Computed values

Within LAK ΔSCF on r2SCAN geometries, the metal atom (of those within 4 Å) whose 1s level changes most at interstitial H (charge +1) in low-density non-crystalline InGaZnO4 (mass density 5.53 g/cm³) (remark: not checked against measurements; a learned potential made the glass; without the cell's charged background, about 0.2 eV higher per unit of positive charge; some sites include a lasting rearrangement of the glass) is found to have a core-level Ga 2p binding-energy shift (relative to its element's mean in the defect-free film, mean over 10 sites where that is Ga) of 0.27 eV, a core-level Ga 2p binding-energy shift (relative to its element's mean in the defect-free film, lowest of 10 sites where that is Ga) of -0.10 eV, a core-level Ga 2p binding-energy shift (relative to its element's mean in the defect-free film, highest of 10 sites where that is Ga) of 0.72 eV, a core-level In 3d binding-energy shift (relative to its element's mean in the defect-free film, mean over 11 sites where that is In) of 0.23 eV, a core-level In 3d binding-energy shift (relative to its element's mean in the defect-free film, lowest of 11 sites where that is In) of -0.30 eV and a core-level In 3d binding-energy shift (relative to its element's mean in the defect-free film, highest of 11 sites where that is In) of 0.72 eV. Within HSE06 ΔSCF on r2SCAN geometries, a Ga atom (with a share of the trapped electrons; neighbours O at 1.86, 1.93 and 2.11 Å; H at 2.04 Å; nearest metal Ga at 2.44 Å; 1.5 Å from the defect) at an O vacancy holding one H (charge -1; as H on metal; the missing O was bonded to 3 Ga; nearest metals Ga at 1.5 Å, Ga at 1.7 Å, Ga at 2.2 Å, Ga at 2.9 Å and Ga at 3.4 Å) in Ga2O3 (amorphous) (remark: not checked against measurements; a learned potential made the glass; metals trap two of the electrons, and in HSE06 such forms are almost never as stable as charge +1; includes a lasting rearrangement of the glass; without the cell's charged background, about 0.2 eV higher per unit of positive charge) is found to have a core-level Ga 2p binding-energy shift (relative to its element's mean in the defect-free film) of -0.40 eV. A Ga atom (with a share of the trapped electrons; neighbours O at 1.83, 1.90 and 1.99 Å; nearest metal In at 2.57 Å; 2.92 Å from the defect) at interstitial H (charge -1; as a hydroxyl; nearest metals Zn at 2.4 Å, Zn at 2.5 Å, Zn at 2.8 Å, In at 2.9 Å and Ga at 2.9 Å) in amorphous mixed oxide of indium, gallium and zinc in the atomic proportions 1:3:2 was studied in r2SCAN ΔSCF (remark: not checked against measurements; a learned potential made the glass; metals trap two of the electrons, and in HSE06 such forms are almost never as stable as charge +1; without the cell's charged background, about 0.2 eV higher per unit of positive charge), where its core-level Ga 2p binding-energy shift (relative to its element's mean in the defect-free film) equals -0.54 eV. A Ga atom (neighbours O at 1.83, 1.93, 1.93 and 2.34 Å; H at 1.53 Å; nearest metal Ga at 3.00 Å; 1.53 Å from the defect) at an O vacancy holding one H (charge -1; as H on metal; the missing O was bonded to 1 In and 3 Ga; nearest metals In at 2.0 Å, Ga at 2.1 Å, Ga at 2.2 Å, Ga at 2.4 Å and Ga at 3.2 Å) in non-crystalline In-Ga oxide of metal composition In:Ga = 1:2 was studied in LAK ΔSCF on r2SCAN geometries (remark: not checked against measurements; a learned potential made the glass; metals trap two of the electrons, and in HSE06 such forms are almost never as stable as charge +1; without the cell's charged background, about 0.2 eV higher per unit of positive charge), where its core-level Ga 2p binding-energy shift (relative to its element's mean in the defect-free film) equals -0.50 eV.